DFT results

With vdW-DF2, we obtain for Ru(acac)3 adsorbed on Mo(110), with half a layer of O in threefold hollows (2×1) (coverage 0.55 per nm², intact) (remark: partly dissociated, with a bond stretched by over 18%) a closest bonding distance of adsorbate Ru to surface O of 2.17 Å.
With r²SCAN+rVV10, we obtain for RuO4 adsorbed on hydroxylated monoclinic HfO2(-111), with 2.3 terminal OH, 2.3 bridging OH and 2.3 H2O per nm² (coverage 0.76 per nm², intact) (remark: a bond of the surface opens) a closest bonding distance of adsorbate Ru to surface O of 2.19 Å, a closest bonding distance of adsorbate O to surface Hf of 2.19 Å, a minimum H-bond length, surface O-H···O (H···acceptor distance) of 1.84 Å and a largest adsorption-induced change in Ru-O bond length of 0.124 Å.